At the harmonic transition-state theory on rev-vdW-DF2 level, the reaction CoCl2* → CoCl* + Cl* on Al/Co-terminated CoAl(110) precovered with 6.6 Cl per nm² (0.91 nm² cell) (remark: this method missed its lab check on clean surfaces' barriers; the saddle has no imaginary mode on a rigid slab) shows a log10 of the forward rate constant in s⁻¹ (200 °C) of 6.4, a log10 of the forward rate constant in s⁻¹ (300 °C) of 7.5, a log10 of the forward rate constant in s⁻¹ (400 °C) of 8.2, a log10 of the backward rate constant in s⁻¹ (300 °C, per site at unit coverages) of 9.4 and a log10 of the reaction probability per collision from the gas (300 °C, if the layer doesn't block it) of 0.0. According to harmonic transition-state theory on RPBE//rev-vdW-DF2, the reaction SiCl* → Cl* + Si* on Si-terminated NbSi2(10-12) precovered with 3.9 N per nm² (in-plane cell area 1.53 nm²) (remark: the surface itself rearranges; the layer has a lower arrangement that the search missed; the search may have missed a lower arrangement of the layer) has a log10 of the forward rate constant in s⁻¹ (200 °C) of 4.8, a log10 of the forward rate constant in s⁻¹ (300 °C) of 6.1 and a log10 of the forward rate constant in s⁻¹ (400 °C) of 7.1.